First-principles data

scandium carbodiimide (Sc2(CN2)3) in R-3c by DFT (r2SCAN) → mean on site force constant (Sc) 217 N/m, mean on site force constant (C) 897 N/m, mean on site force constant (N) 524 N/m